Simulation summary

Compound; System; Functional; Remark; Result
adsorbed Co 3-mer on clean rutile-type TiO2(110); lowest total energy among the structures sampled, no cluster-surface reaction; r2SCAN+rVV10; "this method missed its lab check; an atom lies within the surface; the lowest form lies wholly beneath the top layer; depends on the slab's thickness; the reference is hcp Co, though this method puts fcc lower"; energy per atom relative to the bulk metal 1.65 eV
Pd_5 on β-Si3N4(10-10) (4.5 NH2 nm⁻² and 4.5 NH nm⁻²); lowest total energy among the structures sampled, no cluster-surface reaction; r2SCAN+rVV10; "this method missed its lab check; this method wrongly makes the bulk metal magnetic"; energy per atom relative to the bulk metal 1.64 eV
6-atom Fe nucleus on a substrate-free MoS2 monolayer with one S vacancy for every 16 top S sites; lowest total energy among the structures sampled, no cluster-surface reaction; rev-vdW-DF2; the same calculation in r2SCAN+rVV10 missed its lab check; "energy per atom relative to the bulk metal 1.45 eV; binding energy per atom against free atoms (positive if bound) 3.58 eV"
4-atom Ru cluster on CH3-terminated Si(111), with one CH3 per top-layer Si atom; lowest total energy among the structures sampled, no cluster-surface reaction; r2SCAN+rVV10; "this method missed its lab check; may include a change of the surface itself; an atom lies within the surface; the lowest form lies wholly beneath the top layer; the flat form isn't level"; "energy per atom relative to the bulk metal 0.82 eV; binding energy per atom against free atoms (positive if bound) 5.85 eV; energy to split into adsorbed clusters of 2 and 2 atoms 2.54 eV"